Calculated properties

Formula & Space group & System & Functional & Remark & Interaction energy of the pair (negative for attraction) [eV] \\
\hline
Pt₆NbAl₈ & Cm, no. 8 & close pair & BEEF-vdW & doubtful: it includes the strain energy of another functional's geometry & -0.736 \\
AlCo₇Si₈ & P1, no. 1 & middle pair & PBEsol & - & 0.205 \\
Ir₁₄PtAl₃ & Pm, no. 6 & close pair & r2SCAN+SOC & doubtful: it includes the strain energy of another functional's geometry & 0.094 \\
SrMo₁₅ & R3̄m, no. 166 & far pair & r2SCAN+D3(BJ)-ATM & doubtful & 0.185 \\
MgAg₅Bi₂Se₈ & I4̄m2, no. 119 & far pair & LDA & doubtful: it includes the strain energy of another functional's geometry & -0.023 \\
Ga10Al6PSe13S2 & P3m1 & far pair & r2SCAN+D3(BJ) & - & -0.141 \\
Sr₆Au₉Ag₃Al₁₀Cd₂ & P2, no. 3 & close pair & r2SCAN+SOC & doubtful: it includes the strain energy of another functional's geometry & 0.050 \\
Li₁₇CoO₁₈ & Cm, no. 8 & close pair & HSE06 & doubtful: two programs disagree under PBEsol & -3.885 \\
CaSb₇Te₆ & Cm, no. 8 & middle pair & r2SCAN+rVV10 & doubtful: it includes the strain energy of another functional's geometry & 2.039 \\
Nb₉Ni₂Pt₁₆ & Immm, no. 71 & close pair & r2SCAN+SOC & doubtful: it includes the strain energy of another functional's geometry & 0.122 \\
Y₈SbB₁₈ & C2/m, no. 12 & close pair & PET-OMat-S (machine-learned potential) & - & 0.169 \\
Zn₈BS₉ & Cm, no. 8 & middle pair & CHGNet 0.3.0 (machine-learned potential) & - & -0.056 \\
In₄Ga₄SiP₅Sb₂ & Cm, no. 8 & close pair & PBEsol & doubtful & -0.415 \\
Ta₉VMo₆ & Cm, no. 8 & far pair & HSE06 & doubtful: it includes the strain energy of another functional's geometry & -0.092 \\
Sc₆Te₅BrS₆ & Imm2, no. 44 & middle pair & r2SCAN+D3(BJ)-ATM & doubtful: it includes the strain energy of another functional's geometry & 0.045 \\
Mg4NiB15 & Cm & close pair & LDA & doubtful: it includes the strain energy of another functional's geometry & -0.787 \\
Ti4Si2CdSb5 & C2 & close pair & HSE06 & doubtful: it includes the strain energy of another functional's geometry & 0.377 \\
In₇GaGeP₇ & P1, no. 1 & middle pair & PBEsol & - & -0.001 \\
Cd9Al2Zn13O24 & P31m & middle pair & SOGGA & doubtful: it includes the strain energy of another functional's geometry & 1.019 \\
Pt7SbS8 & C2 & close pair & N12 & doubtful: it includes the strain energy of another functional's geometry & -0.946 \\
W₄Sn₂TeS₇Se₄ & P1, no. 1 & close pair & rVV10 & doubtful: the reference from which the result counts may be unsound & 0.542 \\
Y₇RuO₁₂ & P1̄, no. 2 & far pair & r²SCAN & doubtful: the cells may differ in a second way, such as a distortion that only some of them made, so their differences needn't come from the stated change & -0.464 \\
In4Al7GeP12 & P1 & close pair & r²SCAN & doubtful: the reference from which the result counts may be unsound & -0.317 \\
ScTa₅Nb₁₀C₈ & P3m1, no. 156 & middle pair & CHGNet 0.3.0 (machine-learned potential) & - & 0.022 \\
Zn₈CdSe₉ & P1, no. 1 & far pair & SevenNet-0 (machine-learned potential) & - & -0.011 \\
In₃Ga₆As₈Te & Cm, no. 8 & middle pair & HSE06 & doubtful: it includes the strain energy of another functional's geometry & 0.122 \\
ZnCo₅Al₃Si₆ & P31m, no. 157 & far pair & SevenNet-l3i5 (machine-learned potential) & - & -0.062 \\
La₂Ti₁₃Se₁₂ & P1, no. 1 & close pair & optPBE-vdW & doubtful: it includes the strain energy of another functional's geometry & 0.499 \\
Pt3Pd3S11Cl & C2/m & middle pair & PBE0 & doubtful: it includes the strain energy of another functional's geometry & 0.694 \\
Sc₆WSi₇ & C2, no. 5 & middle pair & HSE06 & doubtful: it includes the strain energy of another functional's geometry & 0.047 \\
Sc₄Nb₆Ge₅As & Cm, no. 8 & close pair & SG4 & doubtful: it includes the strain energy of another functional's geometry & -0.154 \\
Si35C33O2 & P1 & middle pair & OFR2 & doubtful: it includes the strain energy of another functional's geometry & 0.072 \\